{"compound": "La₄GeBi₂Se", "space_group": "P2/m, No. 10", "method": "r²SCAN+rVV10", "Se 4p PDOS at EF (states/eV/Se atom)": 0.011}